DFT results

Crystal, Symmetry, Method, Remark, Magnetic moment [μB/atom]
tetradymite-type Sb2SeTe2, -, rev-vdW-DF2, -, 0.00
monoclinic CeLa2O10Ti2Y, #6, r2SCAN, the magnetic order is undecided, 0.06
trigonal Ge2MgTe2, #164, r2SCAN+rVV10, -, 0.00
tetragonal Ge2Hf5O20Si3, #141, r2SCAN, -, 0.00
tetragonal B2BaC2, #127, r2SCAN, -, 0.00
orthorhombic C4TaZr3, #65, r2SCAN, -, 0.00
Zn2ScAlO5, P63/mmc, r2SCAN, -, 0.00
BAsO3, P-3, r2SCAN+rVV10, -, 0.00
hexagonal barium aluminate, #193, r2SCAN, -, 0.00
hexagonal BrFe2Tm2, #194, r2SCAN, 4f moments left out; the magnetic order is undecided, 0.00
K2AuBi, Cmcm, r2SCAN, -, 0.00
W3Mo6Se4S38, C2, HSE06+D3, -, 0.00
trigonal GaIn5NaPt3, #164, r2SCAN+rVV10, -, 0.00
LiCuSi2B12, Cc, r2SCAN, -, 0.00
hexagonal Cs2Ge3Pt, #189, r2SCAN+rVV10, -, 0.00
Ba3O(TeO3)2, P-1, r2SCAN, -, 0.00
monoclinic F2O6Y4, #12, r2SCAN, -, 0.00
cubic As16BiGa15, #217, r2SCAN, -, 0.00
S4O11, P21, r2SCAN, -, 0.00
rhombohedral O24P6Sn5Zn, #146, r2SCAN, -, 0.00
Hg(HF2)F·H2O, P21/m, r2SCAN+rVV10, -, 0.00
tetragonal Al9CuHf2, #123, r2SCAN, -, 0.00
NiZn3, I4/mmm, r2SCAN, -, 0.00
tetragonal N40PdTi39, #79, r2SCAN, -, 0.00
rhombohedral C2HfTi, #166, PBEsol, -, 0.00
monoclinic O4Rh2Tl, #11, r2SCAN, -, 0.00
tetragonal Be3Co8NaSi5Sr2, #123, r2SCAN, -, 0.00
orthorhombic CdRhSn, #38, r2SCAN, -, 0.00
ThW6Se6S2, R-3, r2SCAN+rVV10, -, 0.00
rhombohedral Sb3Sc6Te6Tl2, #148, r2SCAN, -, 0.00
hexagonal ReSiZr, #189, r2SCAN, -, 0.00
SnPBr, I41/a, r2SCAN+rVV10, -, 0.00